First-principles data

With HSE, we obtain for the point defect V_As[0] (site 1 of 4) in GaIn2As2Sb (Pmm2, orthorhombic) (pure-element reservoirs, 24-atom supercell) (remark: doubtful: it includes the strain energy of another functional's geometry) a formation energy of 2.81 eV. Calculations on a neutral La vacancy (site 1 of 3) in La5Pt2Sn (Fmmm) (32-atom cell, from the pure elements) with PET-OMAD-S (machine-learned potential) yield a formation energy of 1.05 eV. With r2SCAN+rVV10, we obtain for the point defect S_Ni[0] (site 2 of 2) in Ni3Rb2S4 (Fmmm, orthorhombic) (pure-element reservoirs, 36-atom supercell) a formation energy of 2.28 eV. With SCAN+rVV10, we obtain for the point defect H_i[0] in Cr2MoNbC2 (P4mm, tetragonal) (pure-element reservoirs, 24-atom supercell) (remark: doubtful: it includes the strain energy of another functional's geometry) a formation energy of 0.08 eV.